Calculated properties

At the rev-vdW-DF2 level, CsRb2YI6 (R3) (remark: doubtful) shows a hole mass (harmonic mean over directions) of 1.121 m_e.